B1 caesium bromide, (001)-oriented surface, 3.6 Å slab; revPBE+D3(BJ); electron affinity: 1.24 eV